Simulation summary

When C₁₂H₂₄Cl₂CuN₄O₁₈Sr₂ (P1̄, no. 2) is calculated with r2SCAN+rVV10, the magnetic moment is 0.0 μB/atom.

When KSr₂PuCl₈ (P2/m, no. 10) is calculated with r2SCAN+rVV10 shifted to the HSE06 gap, the refractive index at long wavelengths is 1.60, the electronic permittivity is 2.56, the refractive index at 589 nm is 1.62, the birefringence at long wavelengths is 0.031, the birefringence at 589 nm is 0.033 and the Abbe number is 56.